Computed values

- Co$_4$Sn$_3$Ge$_3$Te$_6$ in R$\bar{3}$: r2SCAN meta-GGA E$_{form}$ -0.2 eV atom⁻¹